freestanding ZrO2 membrane with (001) faces and 6 cation layers, derived from the antipolar orthorhombic Pbca polymorph, Miller indices referred to a 10.1 × 5.3 × 5.1 Å cell, under +1.5% biaxial strain, clean surfaces
functional: r²SCAN+rVV10
remark: not checked against measurements
mean cation Bader charge in cation layer 1 (counted from the surface, mean of both faces): 2.59 e
mean cation Bader charge in cation layer 2 (counted from the surface, mean of both faces): 2.67 e
mean cation Bader charge in cation layer 3 (counted from the surface, mean of both faces): 2.68 e